Simulation summary

PBE0-D3(BJ)/SMD//B3LYP-D4 run on aqueous-phase scission of the silicon–germanium bond in Si(OH)3-GeH3 (a molecular model for SiGe) by the HF2⁻ ion, extra explicit waters: 3, etchant: 1 M, mechanism: associative (remark: this method missed its lab check; in ωB97M-V/SMD it lies below a neighboring minimum, so is no barrier from that side) finished: ΔG(separated reactants → H-transfer TS3) at 25 °C = 12.8 kJ/mol
RPBE run on tetragonal Si1 Ta2 in I4/mcm, carbon-for-silicon substitution (remark: not checked against measurements) finished: E_f − E_f,min for C sites, Ta-rich limit bounded by zero native defect formation energy = 0.00 eV, E_f − E_f,min for C sites, Si-rich limit bounded by zero native defect formation energy = 1.34 eV, formation energy relative to the most stable C site, at the midpoint of the chemical potential range = 0.00 eV